Computed values

[ωB97M-V/SMD//B3LYP-D4 with 12 explicit outer waters plus a DLPNO-CCSD(T) correction found without them] the aqueous equilibrium [Al(H2O)6]³⁺ + Br⁻ ⇌ [AlBr(H2O)5]²⁺ + H2O (remark: the same calculation in ωB97M-V/SMD missed its lab check; the method's mean absolute error on like measurements is 2.3 log units): log10 of the binding constant at 25 °C = -6.2